According to DFT (r2SCAN), TiP2S6 in #43 has an electronic permittivity by r2SCAN of 5.55.

At the DFT (r2SCAN) level, Ba4Pt2Sn in #122 shows a net moment of 0.0 μB per atom.